First-principles data

| Compound | Symmetry | Method | Formation energy with respect to competing phases [meV per atom] |
|---|---|---|---|
| Li2O4PbZn | #82 | r²SCAN+rVV10 | 43 |